Simulation summary

CuNb2MoCo8 (space group P-4m2, #115) | DFT (PBE) | formation enthalpy -0.02 eV per atom